Crystal & System & Functional & Result \\
\hline
monoclinic ZrO$_2$:Al (P21/c), 12.5% cation-site substitution, compensating V_O on 3.12% of the O sites, dopants clustered on neighbouring sites & stress-free, Zr28Al4O62 cell & r²SCAN+rVV10 & Born effective charge Z* of Al (average) 3.37 e; Born effective charge Z* of Zr (average) 5.17 e; Born effective charge Z* of O (average) -2.55 e \\
monoclinic P21/c Hf$_{0.75}$Zr$_{0.25}$O$_2$ with 6.25% cation-site Al doping and 1.56% of O sites vacant for charge compensation & stress-free, one quasi-random Hf23Zr7Al2O63 cell & r²SCAN+rVV10 & Born effective charge Z* of Al (average) 3.32 e; Born effective charge Z* of Hf (average) 5.10 e; Born effective charge Z* of Zr (average) 5.17 e; Born effective charge Z* of O (average) -2.54 e \\
Al,H-codoped monoclinic ZrO$_2$ (P21/c) with Al on 3.12% of cation sites and H on 1.56% of anion sites & stress-free, one quasi-random Zr31AlO63H cell & r²SCAN+rVV10 & Born effective charge Z* of Al (average) 3.40 e; Born effective charge Z* of Zr (average) 5.27 e; Born effective charge Z* of O (average) -2.63 e; Born effective charge Z* of H (average) -0.91 e \\